According to DFT-r2SCAN, the (10-1) monoclinic hafnium tantalum nitride HfTa3N6 surface (space group P21/m) has an E_surf of 1.47 J/m2.
At the DFT-r2SCAN level, the (100) surface of Ba16HgPt7O24 (space group Amm2) shows an E_surf of 0.53 J/m2.
According to r2SCAN+rVV10, the (10-11) hexagonal Mg2SeS surface (space group P-6m2) has an E_surf of 0.86 J/m2.
At the DFT-r2SCAN level, the (210) surface of CeIr2 (space group Fd-3m) shows an E_surf of 1.92 J/m2.
According to DFT-r2SCAN, the (110) surface of N-wollastonite (YSiO2N) (space group C2/c) has an E_surf of 1.42 J/m2.
According to DFT-r2SCAN, the (010) surface of anhydrite (CaSO4) (space group Cmcm) has an E_surf of 0.45 J/m2.
At the DFT-r2SCAN level, the (100) surface of CaY2S4 (space group Fd-3m) (remark: may be polar) shows an E_surf of 0.80 J/m2.
At the DFT-r2SCAN level, the (001) tetragonal niobium gallium aluminum germanide NbGaAlGe surface (space group I-4m2) shows an E_surf of 0.78 J/m2.
According to r2SCAN+rVV10, a (112)-oriented surface of tetragonal Sr8PtBi5 intermetallic (space group I-4) has an E_surf of 0.66 J/m2.
According to DFT-r2SCAN, the (101) monoclinic calcium copper vanadium oxide CaCu5V2O12 surface (space group P2) (remark: perhaps lowered by a distortion) has an E_surf of 0.68 J/m2.
According to DFT-r2SCAN, the (11-2) orthorhombic GdNiO3 surface has an E_surf of 1.41 J/m2.
At the r2SCAN+rVV10 level, the (0001) rhombohedral Ta2BSe2 surface (space group R-3m) shows an E_surf of 0.20 J/m2.
At the DFT-r2SCAN level, the (10-10) hexagonal calcium antimonide Ca5Sb3 surface (space group P63/mcm) shows an E_surf of 0.68 J/m2.
At the DFT-r2SCAN level, a (221)-oriented surface of cubic Mg2Cu3Be intermetallic (space group P4332) shows an E_surf of 1.57 J/m2.
According to r2SCAN+rVV10, the (112) tetragonal Fe2Ti2TeSe surface (space group P-4m2) (non-spin-polarized) has an E_surf of 1.83 J/m2.
According to DFT-r2SCAN, a (10-10)-oriented surface of hexagonal RbLaO(CO3) (space group P-6m2) has an E_surf of 0.51 J/m2.